Relaxed structures from a DFT study of Si on O's site in MgZnO2 (Pmc21)

They can include metastable forms and reference structures, such as a clean host or a free molecule. Learned potentials proposed many of the starting structures, and made any amorphous part.

A periodic cell (Mg16O31SiZn16, charge +5, net moment 1 μB), relaxed in DD-RSH-CAM with forces of up to 0.14 eV/Å left:
64
Lattice="-6.5291 5.614 5.1527 -6.5291 5.614 -5.1527 -6.5291 -5.614 5.1527" pbc="T T T"
Mg -9.676 4.742 -2.579
O -7.724 3.997 -2.209
O -5.172 3.999 -2.23
O -9.729 6.571 -1.905
Si -6.444 4.794 -1.58
Zn -11.113 9.387 -0.306
Mg -13.009 1.007 -0.026
Mg -9.77 0.997 0.006
Mg -6.452 0.957 0.039
Mg -3.168 1 0.047
Zn -11.388 3.788 0.007
Mg -12.993 6.535 0.007
O -12.992 10.223 -0.036
O -6.456 4.695 0.066
Mg -9.767 6.647 0.053
O -11.388 1.875 0.634
O -8.112 1.878 0.558
O -4.828 1.875 0.586
Zn -8.209 3.778 0.568
Zn -4.719 3.76 0.617
O -12.997 4.729 0.642
O -9.797 4.795 0.641
O -11.493 7.689 0.7
Mg -12.979 8.949 1.397
Mg -9.811 -1.057 2.482
Zn -8.045 1.816 2.532
Mg -6.479 -0.945 2.624
Zn -4.837 1.76 2.572
Zn -14.704 1.93 2.597
Zn -11.483 1.979 2.55
Mg -16.13 4.74 2.604
Mg -13.004 4.696 2.598
Mg -9.851 4.744 2.588
Zn -11.31 7.382 2.711
Zn -14.636 7.492 2.814
O -8.164 3.761 2.886
O -4.772 3.773 2.869
Mg -6.466 4.707 3.112
O -8.184 -1.787 3.192
O -4.773 -1.772 3.196
O -6.493 0.943 3.224
O -14.589 3.767 3.211
O -11.399 3.764 3.218
O -16.26 6.611 3.174
O -12.984 6.603 3.214
O -9.71 6.576 3.24
O -12.959 0.787 3.317
Zn -8.35 3.802 4.882
Zn -8.072 -1.845 5.171
Zn -14.573 3.8 5.186
Zn -11.399 3.827 5.212
Mg -12.992 1.142 5.423
Mg -9.634 1.09 5.547
O -16.258 4.746 5.715
O -8.071 -3.727 5.798
O -9.662 -0.803 5.79
O -14.683 1.93 5.788
O -11.308 1.945 5.788
O -13 4.743 5.823
O -9.734 4.744 5.757
O -7.943 2.09 5.892
Zn -14.649 1.948 7.765
Zn -11.37 1.992 7.788
O -12.996 1.011 8.25

A periodic cell (Mg16O31SiZn16, charge +4), relaxed in DD-RSH-CAM with forces of up to 0.15 eV/Å left:
64
Lattice="-6.5291 5.614 5.1527 -6.5291 5.614 -5.1527 -6.5291 -5.614 5.1527" pbc="T T T"
Mg -9.703 4.715 -2.564
O -7.925 3.889 -2.056
O -5.028 3.809 -2.032
O -9.777 6.579 -1.937
Zn -6.361 5.34 -1.669
Zn -11.27 9.431 -0.202
Mg -3.249 0.949 0.042
Mg -6.509 0.97 0.007
Zn -8.16 3.802 -0.003
Zn -11.424 3.858 0.023
Mg -13.06 6.583 0.014
Mg -9.834 6.652 0.046
Mg -9.771 0.966 0.088
Zn -4.824 3.759 0.071
O -13.035 10.263 0.284
O -6.496 4.831 0.442
O -8.148 1.917 0.537
O -4.874 1.887 0.559
O -13.04 4.729 0.638
O -9.79 4.749 0.585
O -11.543 7.652 0.724
O -11.443 1.84 0.912
Mg -13.02 8.996 1.728
Zn -4.911 1.842 2.546
Zn -8.093 1.903 2.492
Zn -14.853 2.011 2.509
Mg -9.794 4.63 2.519
Mg -9.865 -0.933 2.568
Mg -6.527 -0.923 2.589
Si -11.432 1.831 2.58
Mg -6.513 4.641 2.63
Mg -13.079 4.659 2.582
Zn -11.324 7.397 2.731
Zn -14.752 7.426 2.753
O -4.843 3.754 3.016
O -10.024 1.105 3.099
O -11.451 3.42 3.064
O -8.181 3.748 3.052
O -8.212 -1.763 3.189
O -4.844 -1.786 3.227
O -6.561 0.946 3.2
O -14.701 3.798 3.173
O -9.77 6.448 3.24
O -13.037 6.549 3.182
O -16.352 6.555 3.297
Zn -8.27 3.828 4.989
Mg -6.544 -4.678 5.106
Zn -8.14 -1.809 5.158
Mg -9.741 1.068 5.209
Zn -14.684 3.795 5.176
Zn -11.434 3.768 5.258
O -8.128 -3.73 5.726
O -9.76 -0.811 5.712
O -11.34 1.935 5.841
O -14.771 1.95 5.835
O -16.316 4.74 5.782
O -13.039 4.719 5.753
O -9.806 4.708 5.761
Mg -13.062 1.121 5.947
O -8.055 2.027 5.881
Mg -9.771 -0.877 7.685
Zn -14.804 1.977 7.832
Zn -11.325 1.986 7.821
O -13.05 0.988 8.149

A periodic cell (Mg16O31SiZn16, charge +3, net moment 1 μB), relaxed in DD-RSH-CAM with forces of up to 0.11 eV/Å left:
64
Lattice="-6.5291 5.614 5.1527 -6.5291 5.614 -5.1527 -6.5291 -5.614 5.1527" pbc="T T T"
Mg -9.718 4.703 -2.55
O -8.035 3.718 -2.078
O -5.068 3.857 -2.041
O -9.881 6.569 -1.931
Zn -8.114 3.827 -0.06
Zn -11.303 9.448 -0.14
Mg -13.062 0.956 0.011
Mg -6.503 0.973 -0.009
Zn -4.895 3.811 0.026
Zn -11.397 3.864 0
Mg -13.055 6.578 0.002
Mg -9.838 6.659 0.037
Mg -9.743 0.965 0.057
Mg -3.241 0.975 0.081
O -13.044 10.289 0.434
O -8.131 1.922 0.52
O -4.885 1.917 0.532
O -13.03 4.724 0.625
O -9.77 4.762 0.579
O -6.511 4.779 0.609
O -11.554 7.65 0.753
O -11.35 1.902 0.866
Mg -13.062 8.922 1.793
Si -11.317 1.87 2.543
Zn -8.06 1.945 2.479
Zn -4.929 1.873 2.529
Mg -9.747 4.67 2.516
Mg -9.869 -0.91 2.582
Mg -6.536 -0.923 2.588
Zn -14.762 1.858 2.629
Mg -13.065 4.63 2.57
Mg -6.506 4.677 2.624
Zn -14.8 7.364 2.735
Zn -11.31 7.406 2.752
O -11.372 3.463 3.036
O -9.899 1.16 3.076
O -8.158 3.776 3.102
O -4.87 3.758 3.086
O -8.22 -1.756 3.205
O -4.866 -1.819 3.2
Zn -12.966 -0.068 3.183
O -6.56 0.946 3.191
O -14.688 3.752 3.166
O -13.034 6.53 3.164
O -16.389 6.483 3.269
O -9.755 6.476 3.269
Zn -8.257 3.842 5.03
Zn -8.149 -1.826 5.185
Mg -9.746 1.062 5.195
Zn -14.692 3.795 5.166
Zn -11.427 3.766 5.251
O -9.776 -0.817 5.701
O -13.038 4.718 5.744
O -8.123 -3.722 5.773
Mg -13.107 1.081 5.762
O -11.376 1.916 5.805
O -9.817 4.718 5.768
O -16.31 4.75 5.795
O -14.789 1.967 5.869
O -8.065 1.999 5.853
Mg -9.783 -0.956 7.676
Zn -11.368 1.94 7.798
Zn -14.756 1.974 7.855
O -13.052 0.992 8.261

A periodic cell (Mg16O31SiZn16, charge +2), relaxed in DD-RSH-CAM:
64
Lattice="-6.5291 5.614 5.1527 -6.5291 5.614 -5.1527 -6.5291 -5.614 5.1527" pbc="T T T"
Mg -9.726 4.691 -2.531
O -8.179 3.546 -2.05
O -4.997 3.773 -2.016
O -9.993 6.554 -1.909
Zn -8.092 3.833 -0.097
Zn -11.346 9.463 -0.054
Mg -9.702 0.973 0.008
Mg -6.489 0.973 -0.033
Zn -4.931 3.819 -0.001
Zn -11.368 3.881 -0.034
Mg -13.058 6.581 0.01
Mg -9.853 6.66 0.041
Mg -13.04 1.018 0.073
Mg -3.233 0.982 0.101
O -8.096 1.917 0.526
O -4.888 1.92 0.545
O -13.022 4.717 0.616
O -9.749 4.775 0.591
O -6.521 4.757 0.673
O -11.549 7.634 0.748
O -13.046 10.361 0.679
O -11.233 1.987 0.79
Mg -13.095 8.957 2.014
Si -11.201 1.869 2.474
Zn -4.974 1.9 2.54
Zn -8.012 1.99 2.48
Mg -9.707 4.666 2.531
Mg -9.858 -0.904 2.594
Mg -6.538 -0.919 2.577
Mg -13.056 4.592 2.561
Mg -6.501 4.742 2.627
Zn -14.817 1.81 2.726
Zn -14.84 7.261 2.665
Zn -11.266 7.384 2.723
Zn -12.93 0.24 2.845
O -11.32 3.461 3.014
O -9.784 1.202 3.067
O -13.023 6.514 3.136
O -8.208 -1.765 3.201
O -4.889 -1.841 3.165
O -6.568 0.935 3.203
O -14.711 3.764 3.174
O -8.111 3.809 3.173
O -4.914 3.772 3.164
O -16.44 6.438 3.232
O -9.725 6.464 3.286
Zn -8.221 3.849 5.103
Zn -8.158 -1.829 5.186
Mg -9.773 1.057 5.166
Zn -11.421 3.744 5.248
Zn -14.703 3.795 5.173
Mg -13.189 1.022 5.4
O -9.794 -0.821 5.697
O -11.452 1.871 5.749
O -13.032 4.716 5.724
O -8.135 -3.699 5.811
O -8.097 1.966 5.821
O -9.82 4.712 5.779
O -16.311 4.77 5.804
O -14.792 1.964 5.882
Mg -9.823 -0.994 7.676
Zn -11.434 1.906 7.752
Zn -14.697 1.948 7.854
O -13.047 0.991 8.418

A periodic cell (Mg16O31SiZn16, charge +1, net moment 1 μB), relaxed in DD-RSH-CAM with forces of up to 0.12 eV/Å left:
64
Lattice="-6.5291 5.614 5.1527 -6.5291 5.614 -5.1527 -6.5291 -5.614 5.1527" pbc="T T T"
Mg -6.49 4.545 -2.611
O -9.658 6.615 -2.07
O -4.839 3.679 -2.015
O -8.155 3.799 -1.981
Mg -3.377 0.904 -0.064
Zn -11.467 3.964 -0.103
Mg -9.727 6.607 -0.086
Mg -6.572 0.949 0.045
Zn -8.167 3.738 0.007
Zn -4.909 3.738 0.015
Mg -9.851 0.982 0.054
Zn -11.416 9.352 0.068
O -9.798 4.73 0.529
O -8.23 1.848 0.63
O -4.938 1.85 0.578
O -11.571 2.018 0.577
O -13.126 4.774 0.551
O -11.38 7.456 0.56
O -13.076 10.373 0.581
O -6.564 4.549 0.763
Si -12.173 2.266 2.155
Zn -14.629 2.057 2.369
Mg -6.519 -0.927 2.53
Mg -3.22 -0.878 2.53
Mg -9.825 4.602 2.479
Mg -13.244 4.77 2.521
Zn -11.445 7.41 2.541
Mg -9.699 -1.053 2.575
Zn -8.169 1.806 2.624
Zn -4.837 1.879 2.551
Mg -6.582 4.502 2.693
Mg -16.431 4.68 2.687
Zn -14.676 7.521 2.691
O -11.578 3.694 2.894
O -8.078 -1.916 3.124
O -4.866 -1.798 3.108
O -6.46 0.928 3.141
O -9.864 6.415 3.139
O -8.261 3.691 3.208
O -14.802 3.877 3.231
O -16.363 6.582 3.226
O -13.076 6.552 3.238
O -4.936 3.717 3.258
O -9.454 0.638 3.514
Zn -11.382 0.762 3.689
Mg -6.652 -4.663 4.985
Zn -8.212 -1.84 5.098
Mg -6.498 1.015 5.098
Zn -11.458 3.699 5.117
Zn -14.713 3.746 5.168
Zn -8.199 3.752 5.183
Mg -9.559 0.874 5.439
O -8.286 -3.765 5.454
O -11.345 1.797 5.685
O -13.039 4.663 5.714
O -9.862 4.655 5.71
Mg -13.086 0.852 5.831
O -14.698 1.879 5.8
O -16.348 4.745 5.795
O -9.808 -0.982 5.898
O -8.039 1.927 5.871
Zn -11.371 1.953 7.747
Zn -14.821 1.846 7.801
O -13.038 0.883 8.112

A periodic cell (Mg16O31SiZn16), relaxed in DD-RSH-CAM:
64
Lattice="-6.5291 5.614 5.1527 -6.5291 5.614 -5.1527 -6.5291 -5.614 5.1527" pbc="T T T"
Mg -6.511 4.227 -2.686
Mg -9.757 4.688 -2.574
O -8.217 3.563 -2.09
O -4.822 3.556 -2.06
O -9.933 6.548 -2.04
Mg -6.492 0.937 -0.08
Zn -8.032 3.825 -0.106
Zn -4.989 3.812 -0.056
Mg -9.716 6.602 -0.086
Mg -9.677 0.94 -0.009
Mg -3.313 0.938 0.032
Zn -11.358 3.892 -0.016
Zn -11.333 9.312 0.046
Mg -13.065 0.997 0.074
O -8.083 1.894 0.495
O -4.924 1.891 0.545
O -9.696 4.735 0.544
O -11.413 7.414 0.547
O -13.04 10.303 0.542
O -13.032 4.678 0.592
O -11.242 1.953 0.755
O -6.537 4.575 0.942
Si -11.214 1.95 2.448
Mg -6.54 -0.913 2.539
Zn -4.958 1.905 2.523
Zn -14.841 1.97 2.537
Zn -8.009 1.986 2.451
Mg -13.073 4.517 2.54
Mg -9.639 4.682 2.497
Zn -14.702 7.298 2.537
Zn -11.381 7.312 2.523
Mg -9.873 -0.894 2.577
Mg -6.494 4.614 2.871
O -9.786 1.216 2.965
O -11.215 3.56 2.965
O -13.028 6.393 3.118
O -4.903 -1.802 3.181
O -8.2 -1.703 3.191
O -6.556 0.928 3.159
O -4.853 3.732 3.246
O -14.799 3.894 3.151
O -9.788 6.438 3.239
O -16.381 6.522 3.217
O -8.147 3.749 3.255
Zn -12.962 0.885 3.437
Mg -6.536 0.934 5.121
Mg -9.888 0.993 5.077
Zn -14.697 3.729 5.128
Zn -8.203 -1.787 5.169
Zn -11.428 3.72 5.168
Zn -8.209 3.702 5.208
O -8.208 -3.705 5.607
O -9.856 -0.846 5.695
O -8.207 1.791 5.696
O -13.03 4.683 5.704
O -11.475 1.881 5.802
O -16.303 4.737 5.793
O -9.83 4.669 5.76
Mg -13.159 0.884 6.017
O -14.776 1.944 5.963
Mg -9.882 -0.906 7.675
Zn -11.353 1.964 7.801
Zn -14.833 2.007 7.94
O -13.048 0.984 8.294

A periodic cell (Mg16O31SiZn16, charge -1, net moment 1 μB), relaxed in DD-RSH-CAM with forces of up to 0.13 eV/Å left:
64
Lattice="-6.5291 5.614 5.1527 -6.5291 5.614 -5.1527 -6.5291 -5.614 5.1527" pbc="T T T"
Mg -6.517 4.263 -2.762
Mg -9.755 4.71 -2.579
O -8.196 3.616 -2.05
O -4.847 3.608 -2.046
O -9.915 6.577 -2.031
Mg -6.527 0.941 -0.064
Zn -8.079 3.796 -0.05
Mg -9.717 6.601 -0.073
Mg -9.735 0.941 -0.02
Mg -3.317 0.94 -0.01
Zn -11.394 3.843 -0.02
Zn -4.974 3.795 -0.049
Zn -11.334 9.314 -0.005
Mg -13.056 0.993 0.075
O -11.345 1.929 0.398
O -8.124 1.875 0.527
O -4.931 1.874 0.53
O -13.056 10.246 0.451
O -13.056 4.714 0.598
O -9.729 4.741 0.554
O -11.408 7.434 0.56
O -6.528 4.564 0.888
Zn -14.846 1.98 2.444
Zn -11.27 1.959 2.425
Mg -6.527 -0.906 2.53
Zn -8.102 1.898 2.507
Zn -4.954 1.898 2.508
Mg -9.728 4.694 2.519
Zn -14.72 7.359 2.538
Zn -11.387 7.354 2.538
Mg -9.827 -0.903 2.575
Mg -13.057 4.598 2.563
Mg -6.528 4.6 2.826
O -9.669 0.965 3.124
O -11.341 3.85 3.128
O -14.777 3.866 3.132
O -13.055 6.484 3.133
O -8.161 -1.753 3.168
O -4.893 -1.754 3.164
O -6.528 0.939 3.159
O -8.196 3.734 3.197
O -4.858 3.736 3.196
O -16.332 6.501 3.197
O -9.782 6.492 3.206
Si -13.064 0.896 3.385
Zn -8.19 -1.772 5.136
Mg -9.867 0.988 5.081
Mg -6.528 0.951 5.116
Zn -14.685 3.723 5.122
Zn -11.43 3.721 5.118
Zn -8.247 3.7 5.149
O -8.236 -3.686 5.563
O -9.855 -0.872 5.706
O -8.176 1.82 5.714
O -13.056 4.699 5.713
O -16.31 4.71 5.767
O -9.805 4.705 5.767
Mg -13.065 0.909 5.908
O -14.752 1.931 5.925
O -11.374 1.925 5.914
Mg -9.86 -0.912 7.669
Zn -14.773 1.971 7.897
Zn -11.347 1.971 7.889
O -13.058 0.949 8.253

A periodic cell (Mg16O31SiZn16, charge -2), relaxed in DD-RSH-CAM with forces of up to 0.27 eV/Å left:
64
Lattice="-6.5291 5.614 5.1527 -6.5291 5.614 -5.1527 -6.5291 -5.614 5.1527" pbc="T T T"
Mg -6.531 4.28 -2.796
Mg -9.739 4.703 -2.579
O -8.205 3.578 -2.047
O -4.856 3.578 -2.047
O -9.94 6.57 -2.02
Mg -6.53 0.929 -0.073
Zn -8.063 3.807 -0.057
Zn -4.997 3.807 -0.057
Mg -9.698 6.596 -0.066
Mg -9.733 0.935 -0.009
Mg -3.327 0.934 -0.009
Zn -11.389 3.842 -0.016
Zn -11.332 9.294 -0.019
Mg -13.059 0.969 0.258
O -11.314 1.947 0.414
O -13.059 10.161 0.383
O -8.113 1.874 0.526
O -4.947 1.874 0.526
O -13.059 4.708 0.604
O -9.719 4.739 0.552
O -11.401 7.409 0.552
O -6.53 4.611 0.898
Mg -6.53 -0.914 2.536
Zn -8.095 1.897 2.504
Zn -4.964 1.897 2.504
Zn -14.869 1.983 2.457
Zn -11.249 1.984 2.457
Mg -9.71 4.712 2.513
Zn -14.729 7.339 2.534
Zn -11.389 7.34 2.534
Mg -9.851 -0.91 2.574
Mg -13.059 4.566 2.572
Mg -6.53 4.653 2.854
O -9.649 0.957 3.133
O -14.803 3.889 3.131
O -11.315 3.89 3.131
O -13.059 6.461 3.128
O -8.169 -1.744 3.173
O -4.892 -1.745 3.173
O -6.53 0.932 3.163
O -8.194 3.731 3.177
O -4.866 3.731 3.177
O -16.337 6.494 3.214
O -9.78 6.495 3.214
Si -13.058 0.871 3.279
Zn -8.2 -1.772 5.137
Mg -6.53 0.942 5.121
Mg -9.891 0.982 5.087
Zn -14.676 3.692 5.115
Zn -11.443 3.692 5.114
Zn -8.258 3.68 5.133
O -8.275 -3.668 5.567
O -9.871 -0.875 5.705
Mg -13.059 0.964 5.746
O -8.188 1.796 5.705
O -13.059 4.695 5.721
O -16.307 4.695 5.765
O -9.812 4.695 5.765
O -14.771 1.934 5.982
O -11.347 1.934 5.983
Mg -9.878 -0.903 7.667
Zn -14.729 1.951 7.948
Zn -11.389 1.951 7.948
O -13.059 0.962 8.404

A periodic cell (Mg16O31SiZn16, net moment 2 μB), relaxed in DD-RSH-CAM:
64
Lattice="-6.5291 5.614 5.1527 -6.5291 5.614 -5.1527 -6.5291 -5.614 5.1527" pbc="T T T"
Mg -6.575 4.335 -2.779
Mg -9.759 4.677 -2.575
O -8.202 3.578 -2.066
O -4.9 3.657 -2.039
O -9.974 6.533 -2.018
Mg -6.498 0.924 -0.077
Zn -8.035 3.821 -0.085
Mg -9.709 6.606 -0.064
Mg -9.666 0.93 0.013
Mg -3.331 0.92 0.008
Zn -4.978 3.796 -0.023
Zn -11.351 3.894 -0.001
Zn -11.324 9.299 -0.002
Mg -13.077 0.968 0.161
O -13.045 10.231 0.423
O -8.075 1.891 0.511
O -4.931 1.881 0.539
O -9.688 4.743 0.54
O -13.033 4.681 0.602
O -11.408 7.423 0.564
O -11.209 1.973 0.763
O -6.52 4.62 0.898
Mg -6.536 -0.927 2.543
Zn -14.921 1.884 2.463
Zn -4.983 1.894 2.519
Si -11.217 1.964 2.46
Zn -8.031 1.971 2.462
Mg -13.056 4.532 2.547
Mg -9.648 4.715 2.483
Zn -14.697 7.324 2.542
Zn -11.403 7.386 2.54
Mg -9.867 -0.914 2.557
O -11.206 3.586 2.936
Mg -6.493 4.644 2.861
O -9.814 1.178 2.979
O -14.765 3.796 3.115
O -13.028 6.406 3.123
O -4.9 -1.797 3.207
O -8.204 -1.706 3.191
O -6.572 0.92 3.165
O -4.845 3.728 3.196
O -8.158 3.754 3.205
O -16.332 6.491 3.247
O -9.818 6.474 3.227
Zn -13.003 0.972 3.405
Mg -6.524 0.934 5.128
Mg -9.877 0.99 5.109
Zn -14.672 3.685 5.114
Zn -8.193 -1.78 5.16
Zn -11.439 3.67 5.177
Zn -8.234 3.685 5.157
O -8.243 -3.696 5.581
O -9.849 -0.857 5.697
O -8.192 1.788 5.697
O -13.03 4.675 5.703
O -9.836 4.661 5.747
O -16.29 4.709 5.773
Mg -13.107 0.951 5.932
O -11.372 1.893 5.94
O -14.784 1.94 6.003
Mg -9.843 -0.926 7.679
Zn -11.337 1.943 7.893
Zn -14.791 1.984 7.971
O -13.041 0.99 8.364

A periodic cell (Mg16O31SiZn16, charge +3, net moment 1 μB), relaxed in HSE06 with forces of up to 0.15 eV/Å left:
64
Lattice="-6.5291 5.614 5.1527 -6.5291 5.614 -5.1527 -6.5291 -5.614 5.1527" pbc="T T T"
Mg -9.717 4.692 -2.543
O -8.052 3.706 -2.071
O -5.071 3.872 -2.039
O -9.879 6.564 -1.935
Zn -8.116 3.835 -0.068
Zn -11.299 9.455 -0.134
Mg -13.052 0.976 -0.002
Mg -6.505 0.988 -0.011
Zn -4.9 3.82 0.015
Zn -11.397 3.858 -0.004
Mg -13.051 6.574 0.001
Mg -9.856 6.668 0.038
Mg -9.752 0.976 0.056
Mg -3.232 0.99 0.097
O -13.043 10.308 0.448
O -8.136 1.933 0.523
O -4.885 1.931 0.534
O -13.025 4.717 0.628
O -9.774 4.764 0.578
O -6.516 4.778 0.611
O -11.549 7.651 0.754
O -11.368 1.901 0.863
Mg -13.068 8.915 1.807
Zn -8.054 1.942 2.478
Zn -4.929 1.869 2.526
Mg -9.761 4.658 2.524
Mg -9.864 -0.912 2.6
Mg -6.533 -0.936 2.582
Si -11.322 1.86 2.555
Mg -13.058 4.626 2.583
Mg -6.509 4.673 2.626
Zn -14.73 1.829 2.654
Zn -14.815 7.353 2.733
Zn -11.297 7.412 2.755
Zn -12.946 -0.02 3.144
O -9.89 1.146 3.087
O -11.387 3.466 3.053
O -4.872 3.748 3.095
O -8.162 3.768 3.112
O -8.212 -1.764 3.211
O -4.867 -1.831 3.199
O -6.559 0.937 3.187
O -14.681 3.732 3.17
O -13.032 6.539 3.155
O -16.402 6.466 3.261
O -9.749 6.473 3.275
Zn -8.259 3.851 5.036
Zn -8.144 -1.835 5.19
Mg -9.73 1.068 5.188
Zn -14.698 3.801 5.159
Zn -11.428 3.774 5.246
O -9.775 -0.82 5.688
Mg -13.114 1.085 5.725
O -13.04 4.722 5.733
O -8.11 -3.716 5.799
O -11.377 1.915 5.78
O -9.821 4.721 5.771
O -16.309 4.755 5.803
O -14.798 1.973 5.858
O -8.063 2.001 5.852
Mg -9.777 -0.979 7.667
Zn -11.371 1.935 7.781
Zn -14.755 1.974 7.847
O -13.055 0.994 8.259

A periodic cell (Mg16O31SiZn16, charge +3, net moment 1 μB), relaxed in DD-RSH-CAM with forces of up to 0.13 eV/Å left:
64
Lattice="-6.5291 5.614 5.1527 -6.5291 5.614 -5.1527 -6.5291 -5.614 5.1527" pbc="T T T"
Mg -9.734 4.691 -2.538
O -8.109 3.643 -2.063
O -5.05 3.833 -2.048
O -9.891 6.569 -1.924
Zn -8.105 3.829 -0.079
Zn -11.337 9.464 -0.058
Mg -6.498 1.002 -0.026
Zn -4.926 3.824 -0.003
Zn -11.386 3.875 -0.017
Mg -9.837 6.656 0.04
Mg -13.061 1 0.06
Mg -9.74 0.967 0.055
Mg -3.236 0.988 0.085
O -8.128 1.922 0.534
O -4.881 1.931 0.544
O -13.03 4.718 0.622
O -9.762 4.766 0.593
O -6.524 4.768 0.644
O -13.041 10.355 0.739
O -11.55 7.631 0.751
O -11.317 1.938 0.853
Mg -13.098 8.763 1.905
Si -11.27 1.895 2.521
Zn -4.94 1.891 2.544
Zn -8.039 1.977 2.49
Mg -9.714 4.658 2.534
Mg -9.845 -0.923 2.601
Mg -6.535 -0.919 2.569
Zn -14.789 1.88 2.642
Mg -13.072 4.659 2.567
Mg -6.504 4.721 2.606
Zn -14.89 7.327 2.736
Zn -11.237 7.402 2.737
Zn -12.882 -0.057 2.769
O -11.37 3.471 3.041
O -9.877 1.176 3.088
O -13.033 6.603 3.125
O -8.2 -1.782 3.189
O -4.884 -1.833 3.182
O -6.562 0.941 3.191
O -14.697 3.776 3.171
O -8.12 3.795 3.178
O -4.906 3.765 3.163
O -16.456 6.456 3.272
O -9.709 6.467 3.269
Mg -6.525 0.95 5.146
Zn -8.227 3.866 5.107
Zn -8.157 -1.825 5.173
Mg -9.751 1.067 5.196
Zn -14.694 3.801 5.173
Zn -11.425 3.765 5.27
Mg -13.112 1.03 5.382
O -9.79 -0.817 5.699
O -13.035 4.74 5.717
O -8.135 -3.701 5.806
O -14.743 1.942 5.824
O -11.417 1.892 5.769
O -9.818 4.728 5.78
O -16.309 4.756 5.816
O -8.059 1.991 5.862
Mg -9.821 -0.972 7.685
Zn -14.677 1.938 7.813
Zn -11.45 1.912 7.769
O -13.051 0.968 8.41
